Computed values

Crystal & System & Functional & Remark & Result \\
\hline
H2O adsorbed on Si-terminated IrSi(011) (axes b < a < c) & - & rev-vdW-DF2 & - & nearest-neighbour O_ads–Si_surf distance 1.98 angstrom; O-H bond length of the adsorbed species 0.99 angstrom \\
CH3OH* on Si-terminated NiSi2(111) & - & rev-vdW-DF2 & - & nearest-neighbour O_ads–Si_surf distance 1.99 angstrom; longest carbon-hydrogen bond length in the adsorbate 1.10 angstrom; C-O bond length of the adsorbed species 1.47 angstrom; O-H bond length of the adsorbed species 0.99 angstrom \\
O2 adsorbate on a clean NiSi(010) substrate, space group Pnma (No. 62, standard setting), b shortest & associative (non-dissociative) adsorption at 0.89 nm⁻² & r2SCAN+rVV10 & the thin slab distorts; the surface is metastable, as it has a lower form; at best metastable, as a reacted form is lower in r2SCAN+rVV10 & shortest interfacial O-Si bond, adsorbate O to substrate Si 1.69 angstrom; largest change in d(O–O) from the free to the adsorbed molecule 0.286 angstrom \\
SiMe3(OH) adsorbed on bare Si(100), with buckled dimers (p(2×2)) & coverage 0.85 per nm², intact & r2SCAN+rVV10 & at best metastable, as a reacted form is lower in r2SCAN+rVV10 & shortest interfacial O-Si bond, adsorbate O to substrate Si 1.86 angstrom; largest Δr(Si–O) upon adsorption 0.098 angstrom; largest Δr(O–H) upon adsorption 0.023 angstrom; largest Δr(Si–C) upon adsorption -0.021 angstrom \\
SiCl3OC(CH3)(CHC(CH3)(O)) adsorbed on Si-terminated MnP-type RhSi(011) (axes b < a < c) & - & rev-vdW-DF2 & a lower, chelated state may have been missed & nearest-neighbour O_ads–Si_surf distance 1.70 angstrom; nearest-neighbour C_ads–Si_surf distance 1.96 angstrom; d_max(C-C) within the adsorbate 1.52 angstrom; longest carbon-oxygen bond length in the adsorbate 1.46 angstrom; O-Si bond length of the adsorbed species 1.61 angstrom; longest silicon-chlorine bond length in the adsorbate 2.06 angstrom \\
atomic O adsorbed on α-quartz SiO2(0001) with 9.7 geminal silanols per nm² & adsorbate loading of 0.70 per nm² & r2SCAN+rVV10 & at best metastable, as a reacted form is lower in r2SCAN+rVV10; a bond of the surface opens & shortest interfacial O-Si bond, adsorbate O to substrate Si 1.67 angstrom; shortest O(ads)–O(surf) bond 1.49 angstrom \\
CH3CH(CH3)OH adsorbed on Si-terminated C54-TiSi2(111) & - & rev-vdW-DF2 & - & nearest-neighbour O_ads–Si_surf distance 2.13 angstrom; C–C bond length in the adsorbate 1.51 angstrom; C-O bond length of the adsorbed species 1.48 angstrom \\
atomic O adsorbed on Co/Si-terminated CoSi(100) precovered with 13.7 Si per nm² & 1.17 nm² cell & rev-vdW-DF2 & - & nearest-neighbour O_ads–Si_surf distance 1.68 angstrom \\
SiI2OC(CH3)(CHC(CH3)(O))* on Si-terminated CoSi2(111) & - & rev-vdW-DF2 & - & nearest-neighbour O_ads–Si_surf distance 1.73 angstrom; nearest-neighbour C_ads–Co_surf distance 2.27 angstrom; nearest-neighbour C_ads–Si_surf distance 1.94 angstrom; nearest-neighbour Si_ads–Co_surf distance 2.22 angstrom; shortest adsorbate-surface Si-Si bond length 2.85 angstrom; nearest-neighbour I_ads–Si_surf distance 2.95 angstrom \\
CH3OH adsorbed on Si-terminated tetragonal WSi2(112) & - & rev-vdW-DF2 & - & nearest-neighbour O_ads–Si_surf distance 2.00 angstrom; longest carbon-hydrogen bond length in the adsorbate 1.10 angstrom; C-O bond length of the adsorbed species 1.47 angstrom; O-H bond length of the adsorbed species 0.98 angstrom \\
atomic O adsorbed on bare Si0.5Ge0.5(100), with buckled dimers (p(2×2)) & adsorbate loading of 0.82 per nm² & r2SCAN+rVV10 & one random arrangement of the alloy; a bond of the surface opens & shortest interfacial O-Si bond, adsorbate O to substrate Si 1.62 angstrom \\
atomic O adsorbed on β-Si3N4(0001) with 6.0 OH and 6.0 NH per nm² & coverage 0.67 per nm² & r2SCAN+rVV10 & the surface is metastable, as it has a lower form; a bond of the surface opens & shortest interfacial O-Si bond, adsorbate O to substrate Si 1.66 angstrom; shortest interfacial O-N bond, adsorbate O to substrate N 1.44 angstrom; shortest H···O hydrogen-bond distance (surface O-H donor) 1.85 angstrom \\
O/MoSi2(112) (adatom, Si-terminated tetragonal substrate, preadsorbed Si at 16.9 nm⁻²) & 1.24 nm² surface supercell & rev-vdW-DF2 & the surface itself rearranges; the layer rearranges into a lower form than its reference & nearest-neighbour O_ads–Si_surf distance 1.69 angstrom \\
Hacac adsorbed on Si-terminated PtSi(011) (axes b < a < c) & Hacac: acetylacetone (enol) & rev-vdW-DF2 & - & nearest-neighbour O_ads–Si_surf distance 1.68 angstrom; nearest-neighbour C_ads–Si_surf distance 1.99 angstrom; d_max(C-C) within the adsorbate 1.52 angstrom; longest carbon-oxygen bond length in the adsorbate 1.42 angstrom \\
dmap adsorbed on Ni-terminated δ-Ni2Si(100) (axes b < a < c) & dmap: 1-dimethylamino-2-propoxide & rev-vdW-DF2 & - & nearest-neighbour O_ads–Si_surf distance 1.78 angstrom; nearest-neighbour O_ads–Ni_surf distance 2.03 angstrom; nearest-neighbour N_ads–Ni_surf distance 2.06 angstrom; d_max(C-C) within the adsorbate 1.54 angstrom; C-O bond length of the adsorbed species 1.46 angstrom; longest carbon-nitrogen bond length in the adsorbate 1.50 angstrom \\